Within r2SCAN, Y5Co2Ge (I4/mcm) is found to have a net spin moment of 0.00 μ_B/atom.
Within r2SCAN+U, CoCdCaF₆ (P3̄1c) is found to have a net spin moment of 0.00 μ_B/atom.
PuBa₂PoO₆ (P1̄) was studied in r2SCAN+U, where its net spin moment equals 0.40 μ_B/atom.
Within r2SCAN+U, PuRbF₅ (P1̄) is found to have a net spin moment of 0.57 μ_B/atom.
Mn₁₂Th₂P₇ (P6̄) was studied in r2SCAN, where its net spin moment equals 0.00 μ_B/atom.
Within r2SCAN, YFeAl (Amm2) is found to have a net spin moment of 0.00 μ_B/atom. As measured, YFeAl (MgZn2 type, P63/mmc) has a saturation moment per atom of 0.033 μB.
Within r2SCAN+U+rVV10, TiTl₂Cl₅ (Pmmm) is found to have a net spin moment of 0.00 μ_B/atom.
Mg₅AgO₆ (C2/m) was studied in r2SCAN, where its net spin moment equals 0.00 μ_B/atom.
Pt₃Ni₂La (P6/mmm) was studied in r2SCAN, where its net spin moment equals 0.00 μ_B/atom.
K2CrCl5·H2O (Pnma) was studied in r2SCAN+U, where its net spin moment equals 0.00 μ_B/atom.
Ti5FeSb3 (P63/mcm) was studied in r2SCAN, where its net spin moment equals 0.14 μ_B/atom.
CrYBaO₄ (Pnma) was studied in r2SCAN+U, where its net spin moment equals 0.00 μ_B/atom.